DFT results

γ-InSe (R3m) with P on 6.25% of the Se sites (1.1×10²¹ cm⁻³), bulk layered crystal, periodic array of neutral dopants, site beside 3 In (in its layer's lower half, along z), at the undoped r2SCAN+rVV10 lattice, site symmetry 3m, no spin-orbit coupling by r2SCAN on r2SCAN+rVV10 geometries (remark: the same calculation in HSE06 missed its lab check; another form is close in energy, and other methods may prefer it) -> theoretical bandgap shift upon doping, measured between the host-like band edges -0.119 eV
SiGe (F-43m) with Cd on 6.25% of the Si sites (1.5×10²¹ cm⁻³), ordered alloy, periodic array of neutral dopants, at the undoped r2SCAN lattice, no spin-orbit coupling by TASK on r2SCAN geometries (remark: the same calculation in HSE06 missed its lab check) -> theoretical bandgap shift upon doping, measured between the host-like band edges -0.384 eV
GaAlAs2 (P-4m2) with a substitutional Cd concentration of 3.4×10²⁰/cm³ (3.12% of Ga lattice sites), ordered alloy, periodic array of neutral dopants, at the undoped r2SCAN lattice, no spin-orbit coupling by LAK on r2SCAN geometries (remark: the same calculation in HSE06 missed its lab check) -> theoretical bandgap shift upon doping, measured between the host-like band edges -0.054 eV
N-substituted 2H-WS2 (P63/mmc, 1% of S replaced, N_N = 3.7×10²⁰ cm⁻³), bulk layered crystal, periodic array of neutral dopants, at the undoped r2SCAN+rVV10 lattice, no spin-orbit coupling by TASK on r2SCAN+rVV10 geometries (remark: the same calculation in HSE06 missed its lab check) -> theoretical bandgap shift upon doping, measured between the host-like band edges -0.082 eV
In:MgZnO2 (Pmc2₁) at [In] = 6.6×10²⁰ cm⁻³, i.e. 3.12% of the Mg sites, ordered alloy, periodic array of neutral dopants, at the undoped r2SCAN lattice, no spin-orbit coupling by DFT (r2SCAN) (remark: the same calculation in HSE06 missed its lab check) -> theoretical bandgap shift upon doping, measured between the host-like band edges -0.162 eV
P-substituted 2H-MoS2 (P63/mmc, 1.56% of S replaced, N_P = 5.8×10²⁰ cm⁻³), bulk layered crystal, periodic array of neutral dopants, at the undoped r2SCAN+rVV10 lattice, no spin-orbit coupling by LAK on r2SCAN+rVV10 geometries (remark: the same calculation in HSE06 missed its lab check) -> theoretical bandgap shift upon doping, measured between the host-like band edges -0.053 eV
MgZnO2:F (space group Pmc2₁) with F substituting 6.25% of O, [F_O] = 2.6×10²¹ cm⁻³, ordered alloy, periodic array of neutral dopants, site beside 2 Mg and 2 Zn, at the undoped r2SCAN lattice, site symmetry m, no spin-orbit coupling by HSE06 on r2SCAN geometries (remark: this method missed its lab check; another form is close in energy, and other methods may prefer it) -> theoretical bandgap shift upon doping, measured between the host-like band edges -0.342 eV
InP (F-43m) with As on 3.12% of the P sites (6.1×10²⁰ cm⁻³), periodic array of neutral dopants, at the undoped r2SCAN+rVV10 lattice, no spin-orbit coupling by DFT (r2SCAN) (remark: the same calculation in HSE06 missed its lab check) -> theoretical bandgap shift upon doping, measured between the host-like band edges -0.015 eV
Se-substituted 2H-WS2 (P63/mmc, 2.08% of S replaced, N_Se = 7.7×10²⁰ cm⁻³), bulk layered crystal, periodic array of neutral dopants, at the undoped r2SCAN+rVV10 lattice, no spin-orbit coupling by LAK on r2SCAN+rVV10 geometries (remark: the same calculation in HSE06 missed its lab check) -> theoretical bandgap shift upon doping, measured between the host-like band edges -0.007 eV
InSb (space group F-43m) doped with 9.0×10²⁰ cm⁻³ Cd occupying 6.25% of the In sublattice, periodic array of neutral dopants, at the undoped r2SCAN+rVV10 lattice, no spin-orbit coupling by LAK on r2SCAN geometries (remark: the same calculation in HSE06 missed its lab check) -> theoretical bandgap shift upon doping, measured between the host-like band edges 0.008 eV
I-doped cubic ZnS (F-43m) with 6.25% of the S sites substituted (1.6×10²¹ cm⁻³), periodic array of neutral dopants, at the undoped r2SCAN lattice, no spin-orbit coupling by LAK on r2SCAN geometries (remark: the same calculation in HSE06 missed its lab check) -> theoretical bandgap shift upon doping, measured between the host-like band edges -0.107 eV
BAs (space group F-43m) doped with Ge to 2.3×10²¹ cm⁻³ (6.25% substitution of As), periodic array of neutral dopants, at the undoped r2SCAN lattice, no spin-orbit coupling by HSE06 on r2SCAN geometries (remark: this method missed its lab check) -> theoretical bandgap shift upon doping, measured between the host-like band edges -0.174 eV
AlSb (F-43m) with Zn on 1.56% of the Al sites (2.7×10²⁰ cm⁻³), periodic array of neutral dopants, at the undoped r2SCAN+rVV10 lattice, no spin-orbit coupling by LAK on r2SCAN geometries (remark: the same calculation in HSE06 missed its lab check) -> theoretical bandgap shift upon doping, measured between the host-like band edges -0.037 eV
GaAlAs2 (P-4m2) with a substitutional O concentration of 3.4×10²⁰/cm³ (1.56% of As lattice sites), ordered alloy, periodic array of neutral dopants, at the undoped r2SCAN lattice, site symmetry mm2, no spin-orbit coupling by DFT (r2SCAN) (remark: not checked against measurements; another form is close in energy, and other methods may prefer it; other states lie between the host-like edges) -> theoretical bandgap shift upon doping, measured between the host-like band edges 0.064 eV
InGaZnO4 (R3m) with Re on 11.1% of the In sites (1.4×10²¹ cm⁻³), crystal with Ga and Zn in separate layers, periodic array of neutral dopants, at the undoped r2SCAN lattice, no spin-orbit coupling by TASK on r2SCAN geometries (remark: the same calculation in HSE06 missed its lab check) -> theoretical bandgap shift upon doping, measured between the host-like band edges -0.017 eV